Simulation summary

TiAgZn2 in Fm-3m, on the lattice of ZrAgZn2 by DFT (r2SCAN) => mean density of states in a window of roughly ±0.2 eV centred on E_F 0.637 states/eV per atom, ⟨v_F⟩ 3.372 10⁵ m/s
BaAu3Ge in I4mm by TM (remark: doubtful: the cell isn't fully relaxed) => mean density of states in a window of roughly ±0.2 eV centred on E_F 0.396 states/eV per atom
SrAl in I4/mmm, constrained to the BaAl lattice by rMGGAC => mean density of states in a window of roughly ±0.2 eV centred on E_F 0.603 states/eV per atom
VCrPt4 in Pmmm by DFT (r2SCAN) (remark: doubtful) => mean density of states in a window of roughly ±0.2 eV centred on E_F 0.755 states/eV per atom, near-E_F spin polarization 23.90 %, largest local magnetic moment (spin contribution) 2.842 μ_B
SrAgIn in Imm2 by OFR2 => mean density of states in a window of roughly ±0.2 eV centred on E_F 0.550 states/eV per atom
CaRhZn5 in P4/mmm by DFT (PBEsol) => mean density of states in a window of roughly ±0.2 eV centred on E_F 0.487 states/eV per atom
Zr7Cr in Cmmm, constrained to the Ta7Cr lattice by DFT (PBEsol) => mean density of states in a window of roughly ±0.2 eV centred on E_F 1.208 states/eV per atom
CsCo2P2 in I4/mmm by DFT (PBEsol) => mean density of states in a window of roughly ±0.2 eV centred on E_F 0.433 states/eV per atom, Voigt–Reuss–Hill shear modulus 46.02 GPa, Young's modulus (Voigt–Reuss–Hill average) 110.8 GPa, C11 144.2 GPa, C12 43.78 GPa, C13 29.68 GPa
LiMoOsAl in F-43m, biaxially strained by +1.2% in the (001) plane by DFT (r2SCAN) => mean density of states in a window of roughly ±0.2 eV centred on E_F 0.100 states/eV per atom, total energy per atom referenced to zero strain 3.387 meV atom⁻¹, average in-plane stress (tensile positive) 3.273 GPa
Ti4Mo in C2/m by r2SCAN+SOC => mean density of states in a window of roughly ±0.2 eV centred on E_F 1.303 states/eV per atom
TaRhCo in P6_3/mmc, biaxially strained by +3% in the (0001) plane by WC => mean density of states in a window of roughly ±0.2 eV centred on E_F 1.006 states/eV per atom
V2Ru in P-3m1 by WC => mean density of states in a window of roughly ±0.2 eV centred on E_F 0.602 states/eV per atom
GaAl3N3As in P3m1 by hybrid DFT (HSE06) => mean density of states in a window of roughly ±0.2 eV centred on E_F 0.089 states/eV per atom
W8NbMo in P-1, biaxially strained by -3% in the (001) plane by DFT (PBEsol) => mean density of states in a window of roughly ±0.2 eV centred on E_F 0.451 states/eV per atom, total energy per atom referenced to zero strain 51.12 meV atom⁻¹, average in-plane stress (tensile positive) -17.92 GPa
TiTe4 in P4/mcc by DFT (PBEsol) => mean density of states in a window of roughly ±0.2 eV centred on E_F 0.265 states/eV per atom, Voigt–Reuss–Hill shear modulus 22.86 GPa, Young's modulus (Voigt–Reuss–Hill average) 56.75 GPa, C11 88.38 GPa, C12 16.02 GPa, C13 22.83 GPa
BaSrAg2Ga2 in P-3m1 by WC => mean density of states in a window of roughly ±0.2 eV centred on E_F 0.881 states/eV per atom